DFT results

Li$_{3}$CuF$_{6}$ [Pna2$_{1}$, No. 33] | DFT-r2SCAN | E$_{form}$: -2.6 eV atom⁻¹
LuBiO$_{4}$ [I4$_{1}$/a, No. 88] | DFT-r2SCAN | E$_{form}$: -2.2 eV atom⁻¹